Calculated properties

According to GLLB-SC, monoclinic ordered Cd0.75Zn0.25Se0.5Te0.5 (Cm) has an average electron effective mass of 0.09 m_e.

According to r²SCAN, rhombohedral HfZn2SiO6 (R3) (at 4 GPa) has a V/N of 9.8 Å^3/atom.

At the GGA-PBEsol level, cubic Ru-Cu-Al compound RuCuAl (F-43m) (remark: without LO-TO splitting) shows a highest-frequency Γ mode without LO–TO splitting of 288 cm^-1.

According to GGA-PBEsol, cubic Ni-Mn-Al compound Ni4Mn3Al (Im-3m) has a density of states N(E) averaged over approximately E_F ± 0.2 eV of 0.800 states/eV per atom, a spin polarization around the Fermi energy of -43.54 %, a C11 of 161.5 GPa, a C12 of 174.7 GPa, a C44 of 123.1 GPa and a maximum atom-resolved spin moment of 3.308 Bohr magnetons.